DFT results

lead plutonium titanium oxide PbPuTiO6 in P-31c
functional: r²SCAN
Pu local moment: 2.05 μ_B
O local moment: -0.07 μ_B

SrFeTeO6 in C2
functional: r2SCAN+U
Fe local moment: 3.40 μ_B

YTi2O5 in Pmmn
functional: r2SCAN+U
Ti local moment: 0.33 μ_B

nickel iridium oxide NiIr3O6 in P2/m
functional: r²SCAN
Ni local moment: 1.57 μ_B